DFT results

With HSE, we obtain for trigonal Mn₅HgS₂Te₄ (P3m1) (remark: not the ground state) a volumetric mass density of 4.890 g/cm3, a mean NN distance of 2.630 Å, a cell length a of 4.406 Å, a unit-cell edge length c of 21.20 Å and a Mn-site bond length averaged over the 4 nearest neighbours of 2.671 Å. Calculations on tetragonal LaAu₂Zn₂B (P4/mmm) with HSE12s yield an atomic volume of 18.4 Å³ per atom. Calculations on trigonal TiPt₂Se₆ (P-3m1) (at 8 GPa) with LDA (VWN) yield a mean density of states in a window of roughly ±0.2 eV centred on EF of 0.294 states/eV per atom. With Stillinger-Weber (force field), we obtain for rhombohedral Hg₂Zn₃S₂Te₃ (R3m) (-1% biaxial strain in the (10-10) plane) (remark: without LO-TO splitting) an ω_max(Γ) of 406 cm⁻¹.